First-principles data

Task: estimate the RPBE//rev-vdW-DF2 result for Ru(tmm)(CO)3 adsorbed on Ru(10-15) precovered with 8.9 O per nm² (1.69 nm² cell, tmm: trimethylenemethane) (remark: the same calculation in rev-vdW-DF2 missed its lab check on clean surfaces; the layer rearranges into a higher form than its reference, and a lower one may exist; an adsorbed state may be short-lived; the layer has a lower arrangement that the search missed; the search may have missed a lower arrangement of the layer).
Answer: Ead (negative = bound) -0.08 eV

Task: estimate the rev-vdW-DF2 result for RhCl3 adsorbed on Rh(111) with a precoverage of 7.9 NH nm⁻² (1.01 nm² surface supercell) (remark: this method missed its lab check on clean surfaces).
Answer: Ead (negative = bound) -3.81 eV